DFT results

Within HSE, CdTiAl2 (space group P4/mmm) is found to have a stiffness matrix element C33 of 193.9 GPa, a stiffness matrix element C44 of 63.67 GPa, a highest Γ-point phonon frequency of the simulation cell of 306.2 1/cm, a Poisson's ratio (Hill) of 0.228, a polycrystalline longitudinal sound velocity of 6.112 km s⁻¹ and a transverse sound velocity v_t of the polycrystalline aggregate of 3.629 km s⁻¹.

NbSe₂H (space group R3m, no. 160) was studied in r2SCAN+D3(BJ), where its stiffness matrix element C33 equals 47.65 GPa, its stiffness matrix element C44 equals 13.87 GPa and its Poisson's ratio (Hill) equals 0.236.

Within r²SCAN, SrCaAg₂AsP (space group P3̄m1, no. 164) (2 + 2 superlattice) is found to have a stiffness matrix element C33 of 77.55 GPa, a stiffness matrix element C44 of 30.85 GPa, a Poisson's ratio (Hill) of 0.253, a polycrystalline longitudinal sound velocity of 4.491 km s⁻¹, a transverse sound velocity v_t of the polycrystalline aggregate of 2.581 km s⁻¹ and a Debye characteristic temperature from elastic data of 300.8 K.

CsRbMg₂Sb₂ (space group P4mm, no. 99) was studied in GGA-PBEsol, where its stiffness matrix element C33 equals 26.16 GPa, its stiffness matrix element C44 equals 8.28 GPa, its Poisson's ratio (Hill) equals 0.242, its polycrystalline longitudinal sound velocity equals 2.996 km s⁻¹, its transverse sound velocity v_t of the polycrystalline aggregate equals 1.749 km s⁻¹ and its Debye characteristic temperature from elastic data equals 177.5 K.